Calculated properties

compound; space group; case; functional; remark; result
alpha-alumina; #167; complex formed by the O vacancy and a substitutional La impurity at the Al site, charge +1, spin 1/2, about C1 symmetry, nucleus: Al with 5 O at 1.74 to 1.98 Å, 3.86 Å from the atom with the most spin; DD-PBE0 on HSE06 geometries; -; "²⁷Al quadrupolar coupling constant 6.55 MHz; integrated spin magnetization in the atom's Voronoi volume 0.065 electrons"
aqueous Si(SiH₃)₂F-SiH₃ + H2O reaction assisted by H₃PO₄ (Si–Si cleavage in a cluster model of silicon); -; 3 further explicit waters, etchant at 1 mol/L, an alternative to the lowest path found, associative path; r2SCAN-D4/SMD//B3LYP-D4; this method missed its lab check; free energy of activation ΔG_act (25 °C, max. rise from reactants or any prior minimum) 116.2 kJ/mol